First-principles data

Crystal & Symmetry & Method & Result & expt. \\
\hline
ScHf2Ga9 & P4/mmm, tetragonal & DFT-r2SCAN & plasma frequency 6.30 eV; √⟨v_F²⟩ 9.14 ×10⁵ m/s; figure of merit ρ_0λ 12.5 ×10⁻¹⁶ Ω m²; ω_p,min 6.27 eV; largest principal plasma frequency 6.34 eV; ρλ along the most favorable axis 12.3 ×10⁻¹⁶ Ω m² & - \\
HfVPd6 & P4/mmm, tetragonal & DFT-r2SCAN & bare Drude plasma energy 3.39 eV; minimum unscreened ħω_p over polarizations 3.18 eV; energy of the lowest plasmon mode 8.97 eV; solar absorptance at zero transmittance 43 %; visible light transmission (VLT) through a 10 nm film 10 %; hyperbolic window width 0.00 eV & - \\
beta-OsP4 & - & DFT-HSE06 & computed E_g^dir 2.22 eV; computed E_g^SOC 1.99 eV; computed minimum direct band gap with spin-orbit coupling 2.10 eV & band gap = 0.6 eV (h, triclinic, powder, 450 to 500 K, thermal gap, twice the resistivity activation energy, resistivity vs temperature) \\
C16H14BrNO2S2 & P-1, triclinic & DFT-HSE06 & computed band gap 2.9 eV & - \\
ZrMn5Al7 & Cm, monoclinic & DFT-r2SCAN & net spin moment 0.0 μB/atom & - \\
SrNi2Ti2O7 & Fmm2 & r2SCAN+U & shear elastic modulus 68.8 GPa; Young modulus 178 GPa; Poisson ratio (ν) 0.29; density ρ 5.18 g cm⁻³; bulk modulus B 142 GPa; universal anisotropy index A^U 0.98 & - \\
V4Zn & I4/mmm, tetragonal & DFT-r2SCAN & wavelength at the reflectance minimum 450 nm; reflectivity at the dip 49 % & - \\
Ba3FeGe5O14 & C2, monoclinic & r2SCAN+U & effective mass of holes in the c direction 4.7 m_e & - \\